First-principles data

orthorhombic PdFeB2 in Amm2, +2.4% (001) biaxial strain | DFT-PBE | maximum distance from Fe to its first-shell neighbors 2.289 Å | strain component in the direction normal to (001) -3.254 %